The Ge_Sb defect in hexagonal P1 Sb1 Ti2 (space group P63/mmc, No. 194) (sublattice concentration 1/8) was studied in PBEsol+SOC, where its substitution energy equals 0.4 eV. The Lu_Sc defect (14-fold site) in rhombohedral Rh4 Sc3 Zn1 (space group R-3m, No. 166) (sublattice concentration 1/12) was studied in r2SCAN+D3(BJ)-ATM, where its substitution energy equals 0.3 eV. Within optB88-vdW, the Ge_Sb defect in monoclinic Al6 P5 Sb1 (space group C2, No. 5) (sublattice concentration 1/4) (remark: doubtful: it includes the strain energy of another functional's geometry) is found to have a substitution energy of 1.0 eV. The Ga_In defect in orthorhombic Ag2 In1 Mg8 (space group Imm2, No. 44) (sublattice concentration 1/4) was studied in r²SCAN, where its substitution energy equals -0.1 eV. Within PBEsol, the I_Se defect (site 2 of 3) in triclinic Pb7 S4 Se3 (space group P1, No. 1) (sublattice concentration 1/6) (remark: doubtful) is found to have a substitution energy of 0.8 eV. The Au_Al defect in C54 RuAl2 (sublattice concentration 1/16) was studied in PBEsol, where its substitution energy equals 2.0 eV. Within LDA, In substituting for Zn (site 5 of 6) in Cd2Zn6S5Te3 (space group P3m1) (1 in 18) (remark: doubtful: it includes the strain energy of another functional's geometry) is found to have a substitution energy of 1.6 eV. Nb substituting for Mo in Na3MoCl6 (space group P-31c) (1 in 4) was studied in r2SCAN+rVV10 (remark: doubtful: the run may have ended in a false, metastable or unconverged electronic or spin state), where its substitution energy equals -0.8 eV. Within LAK, Pd substituting for Rh in CrRh (space group P4/mmm) (1 in 16) (remark: doubtful: it includes the strain energy of another functional's geometry) is found to have a substitution energy of 0.7 eV. Within r²SCAN, the Pd_Sn defect in Ruddlesden-Popper Ba2SnO4 (space group I4/mmm, No. 139) (sublattice concentration 1/5) (remark: doubtful: two programs disagree under PBEsol) is found to have a substitution energy of 4.2 eV. Within HSE06, the Bi_Sn defect in orthorhombic Ca2 O4 Sn1 (space group Imma, No. 74) (sublattice concentration 1/4) (remark: doubtful: it includes the strain energy of another functional's geometry) is found to have a substitution energy of 3.0 eV. The Ta_Ti defect (site 1 of 2) in orthorhombic Rh1 Ti3 (space group Cmcm, No. 63) (sublattice concentration 1/24) was studied in PET-MAD-S 1.6 (machine-learned potential), where its substitution energy equals 0.2 eV. Within LDA, the Al_Si defect (4-fold site) in tetragonal Ca2 Ir4 Si3 Zn1 (space group P-4m2, No. 115) (sublattice concentration 1/9) (remark: doubtful: it includes the strain energy of another functional's geometry) is found to have a substitution energy of 0.1 eV. The Mo_V defect in orthorhombic Cu3 Pd4 V1 (space group Pmma, No. 51) (sublattice concentration 1/4) was studied in r²SCAN (remark: doubtful: the cells may be in different spin or electronic states, so their differences needn't come from the stated change), where its substitution energy equals 0.6 eV. Within r2SCAN+D3(BJ)-ATM, Si substituting for P in BaMg2P2 (space group I4/mmm) (1 in 18) is found to have a substitution energy of 2.7 eV. Within r²SCAN, the Cu_Ag defect in cubic Ag1 Zr3 (space group Pm-3n, No. 223) (sublattice concentration 1/8) is found to have a substitution energy of 0.1 eV. The Mo_Ni defect in hexagonal Ba1 Ni1 O3 (space group P63mc, No. 186) (sublattice concentration 1/6) was studied in HSE06, where its substitution energy equals -4.9 eV. Si substituting for P (next to 2 Al and 2 B) in GaAl3B2P6 (space group C2) (1 in 18) was studied in HSE06 (remark: doubtful: it includes the strain energy of another functional's geometry), where its substitution energy equals 1.9 eV. Within r²SCAN, P substituting for N (site 2 of 3) in Ti8N4O (space group P-4m2) (1 in 8) is found to have a substitution energy of 3.7 eV. Within r²SCAN, the Pt_Mn defect in NaMnSi2O6 pyroxene (sublattice concentration 1/4) is found to have a substitution energy of 5.1 eV. The Ga_Sn defect in tetragonal Ag2 Mg1 Sn1 Te4 (space group I-4, No. 82) (sublattice concentration 1/5) was studied in PBEsol, where its substitution energy equals -0.1 eV. Within HSE06, the La_Ti defect in cubic Sn1 Ti3 (space group Pm-3m, No. 221) (sublattice concentration 1/24) is found to have a substitution energy of 1.3 eV. Within PBEsol+D3, Ge substituting for Ga (site 2 of 2) in Ga3AlP4 (space group I-42m) (1 in 15) (remark: doubtful: it includes the strain energy of another functional's geometry) is found to have a substitution energy of 1.6 eV. Te substituting for As (site 3 of 3) in Ga5AlAs3Sb3 (space group Cm) (1 in 9) was studied in vdW-DF3-opt2 (remark: doubtful: it includes the strain energy of another functional's geometry), where its substitution energy equals 0.6 eV.